We ran r²SCAN on Mn4CrB3O10 (space group Cm) and found that its net magnetic moment is 0.17 μB/atom. When Mn2NCl (space group P-4m2) is calculated with PW91, the net magnetic moment is 1.35 μB/atom.